Simulation summary

## gas-phase reaction PMe2(iBu) → PMe2 + iBu
PBE0-D3(BJ) results
P-C internuclear distance to the outgoing ligand in the undissociated reactant: 1.849 Å
total Wiberg-Mayer bond order to the dissociating ligand: 0.96
relaxed force constant of the dissociating bond: 277 N/m
Bader charge of the leaving ligand in the reactant: -0.49 e
ΔE_elec for dissociation into unrelaxed fragments: 340 kJ/mol

## the gas-phase reaction P(iBu)Cl2 → PCl2 + iBu
PBE0-D3(BJ) results
P-C internuclear distance to the outgoing ligand in the undissociated reactant: 1.837 Å
total Wiberg-Mayer bond order to the dissociating ligand: 0.96
relaxed force constant of the dissociating bond: 270 N/m
Bader charge of the leaving ligand in the reactant: -0.40 e
ΔE_elec for dissociation into unrelaxed fragments: 323 kJ/mol